Within HSE06 hybrid DFT, a C dangling bond (backed by three C, a C on a Si site of the top layer) with added H near the interface of SiO2 on the polar faces of 4H-SiC (model 4) (1.1 Å into the 4H-SiC from interface 1, the Si face, (0001), of 4H-SiC against SiO2) (remark: one site in one model) is found to have a net spin polarization N↑ − N↓ in charge state 0 of 0.00 Bohr magnetons.
O-deficient site (V_O) with added N close to the a-HfO₂/a-InGaZn₄O₇ interface (0.6 Å from interface 1 on the amorphous InGaZn₄O₇ side) was studied in HSE06 hybrid DFT (remark: one site in one model), where its net spin polarization N↑ − N↓ in charge state +1 equals 0.00 Bohr magnetons, its minimum bond length at the N atom (N–O bond), charge state +1 equals 1.507 Å and its IAO-based partial atomic charge on N at total charge +1 equals -0.73 e.